Calculations on one He atom in densified form of amorphous SiO2 (bottleneck geometry for a single cell: centre to nearest atom of the empty glass 1.85 Å, ring composition 6 Si and 6 O, shortest guest–glass separation He···O 2.13 Å) with rev-vdW-DF2 on r2SCAN+rVV10 geometries (remark: not checked against measurements; the glass is a bond-switching model) yield a barrier to permeation (highest point of the easiest path through the glass, relative to the free gas) of 0.77 eV and a barrier to diffusion (highest point of the easiest path through the glass, relative to the lowest site) of 0.75 eV.

With r2SCAN on r2SCAN+rVV10 geometries, we obtain for one Ar atom in sp²-hybridized amorphous BN (bottleneck geometry for a single cell: centre to nearest atom of the empty glass 2.13 Å, ring composition 9 B and 9 N, shortest guest–glass separation Ar···N 2.53 Å) (remark: not checked against measurements; the glass is a bond-switching model; bonds of the glass change) a barrier to permeation (highest point of the easiest path through the glass, relative to the free gas) of 1.80 eV.